With HSE06 on r²SCAN geometries, we obtain for interstitial H (charge 0; as H on metal; nearest metals Zn at 1.7 Å, Zn at 1.8 Å, Ga at 2.6 Å, Ga at 3.3 Å and Zn at 3.3 Å) in low-density amorphous InGaZnO$_4$ (5.53 g/cm³) (remark: not checked against measurements; a learned potential made the glass; this form is never the stable one in HSE06) a square root of the second central moment of the full EPR spectrum due to In, Ga and H hyperfine interactions of 14.9 mT, an overall ESR hyperfine broadening from In, Ga and H nuclei (standard deviation σ, single dominant nucleus excluded) of 9.1 mT and a participation ratio (PR) of the spin density as a fraction of a roughly 170-atom cell of 0.026.